First-principles data

According to r²SCAN+D3(BJ), Ba1 O3 Zn2 in Immm has a mean high-frequency relative permittivity of 4.361 and a zero-frequency electronic refractive index (directional average) of 2.088.

According to HSE06, the (101) surface of Au1 Pt4 in I4/m (slab thickness = 10.0 Å) has an average DOS within approximately ±0.2 eV of the Fermi level of 0.812 states/eV per atom.

At the r2SCAN level, a neutral Ge vacancy in Zr2RuGe2 in P4/mbm (30-atom cell, from the pure elements) shows a defect formation energy of 3.31 eV.

At the PBEsol level, the Sn_Fe defect (site 2 of 2) in angelellite (Fe4As2O11) in P-1 (substituted fraction x = 1/8) (remark: not the ground state) shows a ΔE_sub of -1.39 eV.